| Crystal | Case | Theory | Remark | log10(R_Mo(110)/R_HfO2) for uptake at 250 °C | log10(R_Mo(110)/R_HfO2) for uptake at 400 °C |
|---|---|---|---|---|---|
| Mo(110) (clean) vs. a-HfO2 (6.7 OH nm⁻²) | initial uptake of MoO2Cl2 after the inhibitor butanal (100 Pa; a full layer wherever it stays), P_prec = 10 Pa | transition-state theory on rev-vdW-DF2//r2SCAN+rVV10 (no better than guessing on published processes) | this method missed its lab check on sticking probabilities; first steps on ideal surfaces, not a film's selectivity; one patch of a glass that a learned potential made; this approach missed its lab check on selectivity; uptake on HfO2 is rough; uptake on Mo(110) is rough | -13.5 | -11.6 |